tetragonal LiGaZr₂O₆ (space group P4/mmm, #123) / DFT-PBE / volume 14.0 Å³ per atom